{"compound": "cubic Ag₂O", "space_group": "#224", "method": "HSE", "theoretical band gap [eV]": 1.24, "experimental value": "band gap = 1.2 eV (approximate value)"}
{"compound": "rhombohedral KLuS₂", "space_group": "#166", "method": "GGA-PBEsol", "cell length a [angstrom]": 3.912, "cell parameter along the c axis [angstrom]": 21.73, "theoretical density [g/cc]": 4.810, "avg. NN distance r_NN [angstrom]": 2.797, "experimental value": "a = 3.947, c = 21.79 Å (α-NaFeO2 type, X-ray diffraction)"}